Calculated properties

HISS predicts that interstitial-type O defect near the boundary of non-crystalline HfO2 on non-crystalline SiO2 (site in a-SiO2 at 4.0 Å from interface no. 1, bound to 2 O in the +2 state and to 3 Hf in the -2 state) (remark: one site in one model; the defect moves or rebonds away from this site; its depth differs with its charge; the same calculation in HSE06 missed its lab check) has an E(+1/0) − EV, with EV of amorphous HfO2 of 1.66 eV.